Calculated properties

Within BLYP, a (100)-oriented surface of ZrIrPtZn [I-4m2] (slab thickness = 10.2 Å) is found to have a work function Φ of 3.31 eV.

Within HSE, a (001)-oriented surface of B19 VPt (slab thickness = 14.2 Å) is found to have a work function Φ of 4.87 eV.

The (110) surface of Pd4Te [P-421c] (7.6 Å film) was studied in GGA-PBEsol, where its work function Φ equals 4.60 eV.

A (101)-oriented film of MgZr2Au3 (~12 Å thick ({301} of the parent tetragonal lattice), outermost Au replaced by Cu) was studied in vdW-DF-C09, where its work function Φ equals 3.65 eV.

Within BLYP, a (001)-oriented surface of RuPS [P21/c] (slab thickness = 5.4 Å) is found to have a work function Φ of 4.77 eV.

A (110)-oriented surface of LaZnAl [C2/m] (slab thickness = 7.9 Å) was studied in GGA-PBEsol, where its work function Φ equals 3.24 eV.

A (110)-oriented surface of Y5GaAl4 [P4/mmm] (slab thickness = 7.5 Å) was studied in r2SCAN+SOC, where its work function Φ equals 3.69 eV.

Within optB88-vdW, a (11-20)-oriented surface of PtPd3 [P-6m2] (slab thickness = 4.1 Å) is found to have a work function Φ of 4.96 eV.

A (010)-oriented surface of MgSc6Cu5 [Cmmm] (slab thickness = 13.8 Å) was studied in BEEF-vdW, where its work function Φ equals 3.59 eV.

A (10-10)-oriented surface of MgLaPd [P-62m] (slab thickness = 6.6 Å) was studied in r²SCAN, where its work function Φ equals 2.69 eV.

Within GGA-PBEsol, a (10-10)-oriented surface of CuBiS2 [R-3m] (slab thickness = 10.8 Å) is found to have a work function Φ of 5.25 eV.

Within r²SCAN, a (100)-oriented surface of Hf3NbCN2 [I4mm] (slab thickness = 6.7 Å) is found to have a work function Φ of 2.93 eV.

The (11-20) surface of CaPtAl2 [R3m] (10.8 Å film) was studied in r2SCAN+SOC, where its work function Φ equals 3.94 eV.

Within r²SCAN, a (010)-oriented surface of Ti4Mo3 [Cm] (slab thickness = 7.9 Å) is found to have a work function Φ of 3.49 eV.

The (001) surface of In2Te [C2/m] (12.6 Å film) was studied in r²SCAN (remark: doubtful), where its work function Φ equals 4.28 eV.

A (010)-oriented surface of ScFeCo2Sb2 [Pmn21] (slab thickness = 8.2 Å) was studied in HSE (remark: doubtful), where its work function Φ equals 3.82 eV.

A (0001)-oriented surface of Bi3Se3O [P63/m] (slab thickness = 9.0 Å) was studied in GAM, where its work function Φ equals 3.90 eV.

A (110)-oriented surface of FeRhPd [P4/nmm] (slab thickness = 3.8 Å) was studied in PBEsol+SOC, where its work function Φ equals 4.92 eV.

Within v2-sregTM, the (100) surface of MgYSc [P4/nmm] (8.4 Å film) is found to have a work function Φ of 3.26 eV.

Within HSE, a (110)-oriented film of MoNi2Zn (ca. 7 Å thick) is found to have a work function Φ of 4.34 eV.

Within GGA-PBEsol, the (100) surface of Au3GeSb [P-1] (8.5 Å film) is found to have a work function Φ of 4.49 eV.

Within r2SCAN+D3(BJ), a (110)-oriented surface of HfNbIn [I4mm] (slab thickness = 22.6 Å) is found to have a work function Φ of 4.48 eV.

Within r2SCAN+D4, a (10-11)-oriented surface of Sr4In2Ga [R-3m] (slab thickness = 9.5 Å) is found to have a work function Φ of 2.74 eV.

Within WC, the (001) surface of Rh4InSn6 [I-42m] (4.8 Å film) is found to have a work function Φ of 4.43 eV.